Al3ScMgSiN6 in P21 by DFT-r2SCAN → energy of formation -1.57 eV/atom
LiYZn2 in Fm-3m by DFT-PBEsol → energy of formation -0.25 eV/atom
PtB in P63/mmc by DFT-PBEsol → energy of formation 0.03 eV/atom
LaAu2In2 in I4/mmm by DFT-PBEsol → energy of formation -0.61 eV/atom
Th3Y in P-6m2 by DFT-PBEsol → energy of formation 0.02 eV/atom
Ca3AgSi5 in P-62m by DFT-r2SCAN → energy of formation -0.46 eV/atom
GeSb4Te4 in P-3m1 by r²SCAN+rVV10 → energy of formation -0.07 eV/atom
stannous chlorofluoride in P4/nmm by r²SCAN+rVV10 → energy of formation -1.82 eV/atom
BiSnSe2Br in C2/m by r²SCAN+rVV10 → energy of formation -0.53 eV/atom
NbMg2N3 in P-1 by DFT-r2SCAN → energy of formation -1.23 eV/atom
InCuPt2 in I4/mmm by DFT-r2SCAN → energy of formation -0.44 eV/atom
TlKTe3 in P1 by DFT-r2SCAN → energy of formation -0.52 eV/atom
Hf3HF11 in Ibam by DFT-r2SCAN → energy of formation -3.65 eV/atom
RbCdN3O6 in R3 by DFT-HSE06 → energy of formation -0.61 eV/atom
SnHgTl2S4 in I-42m by r²SCAN+rVV10 → energy of formation -0.43 eV/atom
RhMgSeCl3 in P21/m by r²SCAN+rVV10 → energy of formation -1.49 eV/atom
W2TbLiO8 in P2 by DFT-r2SCAN → energy of formation -2.73 eV/atom
MgScP8 in C2 by DFT-PBEsol → energy of formation -0.38 eV/atom
Os4SrAs12 in Im-3 by DFT-r2SCAN → energy of formation -0.36 eV/atom
Mg2NaRbF6 in Amm2 by DFT-r2SCAN → energy of formation -3.50 eV/atom
Co3CuO4 in Cmce by r²SCAN+U → energy of formation -1.09 eV/atom
CdHg2PdLi4 in R-3m by DFT-r2SCAN → energy of formation -0.35 eV/atom
KCs3HBr5 in P4mm by r²SCAN+rVV10 → energy of formation -1.67 eV/atom
In2BaBr4 in Pmmn by r²SCAN+rVV10 → energy of formation -1.47 eV/atom
potassium isocyanate in R3m by B3LYP → energy of formation -1.08 eV/atom
Ca6As in R-3m by DFT-r2SCAN → energy of formation -0.40 eV/atom
Rh2ThB2 in I4/mmm by DFT-PBEsol → energy of formation -0.67 eV/atom
PtMgLiSb in F-43m by DFT-r2SCAN → energy of formation -0.47 eV/atom
lithium magnesium germanate in C2/m by DFT-r2SCAN → energy of formation -2.31 eV/atom
NbWO7Cl in P-1 by r²SCAN+rVV10 → energy of formation -1.88 eV/atom
sodium bis(oxalate)borate in P4/nbm by DFT-r2SCAN → energy of formation -1.49 eV/atom
Ga2InAsTe3 in Cm by r²SCAN+rVV10 → energy of formation -0.37 eV/atom